A neutral copper monovacancy in CuGaSeS [#24] was studied in r²SCAN, where its change of the net moment by a vacancy equals 0.00 μB.
Within r2SCAN+rVV10, a neutral germanium monovacancy in AgGe2Te3 [#71] is found to have a change of the net moment by a vacancy of 0.00 μB.
A neutral N vacancy in Y4SnN3 [P63/mmc] was studied in r2SCAN+rVV10, where its change of the net moment by a vacancy equals 0.00 μB.
A neutral silver monovacancy in Ag3BiSe3 [#161] was studied in r2SCAN+rVV10, where its change of the net moment by a vacancy equals 0.00 μB.
Within r²SCAN, a neutral Mn vacancy in MnPt7 [Fm-3m] is found to have a change of the net moment by a vacancy of 6.18 μB.
Within r²SCAN, a neutral palladium monovacancy in LaPd2Ge2 [#139] is found to have a change of the net moment by a vacancy of 0.00 μB.
Within r2SCAN+rVV10, a neutral Zn vacancy in Cd3ZnS4 [P-43m] is found to have a change of the net moment by a vacancy of 0.00 μB.
Within r²SCAN, a neutral gallium monovacancy in ordered In0.125Ga0.875As [#216] is found to have a change of the net moment by a vacancy of 0.00 μB.
A neutral gold monovacancy in LuAu2In [#225] was studied in r²SCAN, where its change of the net moment by a vacancy equals 0.00 μB.
Within r2SCAN+rVV10, a neutral cadmium monovacancy in HgCd2Te3 [#9] is found to have a change of the net moment by a vacancy of 0.00 μB.
Within r²SCAN, a neutral nitrogen monovacancy in Ti3AgN [#221] is found to have a change of the net moment by a vacancy of 0.01 μB.
A neutral Cu vacancy in KCuTe2 [P4/nmm] was studied in r2SCAN+rVV10, where its change of the net moment by a vacancy equals 0.00 μB.